Computed values

| Compound | Case | Method | Remark | Integrated spin density in charge state 0 [Bohr magnetons] | d(Si–Si), shortest across the vacancy in the 0 charge state [angstrom] |
|---|---|---|---|---|---|
| a Si vacancy near the interface of HfO2 on Si(001) | 4.6 Å into the Si from interface 2, the lower (001) face of Si against HfO2, at a site bonded to 4 Si | HSE06 | one site in one model | 0.00 | 2.76 |